Simulation summary

crystal  system  theory  remark  result
H₂* + Cl* → HCl* + H* at the (110) facet of RhAl terminated by both Al and Rh, with 6.9 Cl per nm² already preadsorbed  periodic surface cell of 1.01 square nanometres  harmonic transition-state theory on optB88-vdW//rev-vdW-DF2  the same calculation in rev-vdW-DF2 missed its lab check on clean surfaces' barriers  log10 of the forward rate constant in s⁻¹ at 200 °C, per site at unit coverages 2.6; log10 of the forward rate constant in s⁻¹ at 300 °C, per site at unit coverages 4.4; log10 of the forward rate constant in s⁻¹ at 400 °C, per site at unit coverages 5.7
atomic H adsorbed on Al/Ni-terminated NiAl(110) precovered with 2.4 acac per nm²  1.64 nm² cell, acac: acetylacetonate  r2SCAN+rVV10//rev-vdW-DF2  the same calculation in rev-vdW-DF2 missed its lab check on clean surfaces; the layer rearranges into a lower form than its reference; the clean surface's cell may differ in width  ΔE_ads relative to the clean surface (positive = weaker adsorption) -0.11 eV
NF3 adsorbed on chlorinated monoclinic HfO2(-111), with 2.3 terminal Cl and 6.9 bridging Cl per nm²  coverage 0.76 per nm², intact  r2SCAN+rVV10  not checked against measurements  E_ads (negative for stable adsorption) -0.22 eV
gas-phase oxidative addition NbCp(CO)3 + Si2H6 → Nb(SiH3)2Cp(CO)3  -  ωB97X-D3(BJ)  -  entropy of reaction at 298 K and 1 bar -177.8 J/(mol K); ΣZPE(products) − ΣZPE(reactants) 10.9 kJ/mol